Calculated properties

Task: estimate the DFT-HSE06 result for a nanosheet of Br16 Ca3 Cd4 Sr1 (remark: doubtful: it includes the strain energy of another functional's geometry).
Answer: E<sub>mix</sub> (reference: CaCdBr<sub>4</sub> and SrCdBr<sub>4</sub> sheets of the same type) 0.727 meV atom⁻¹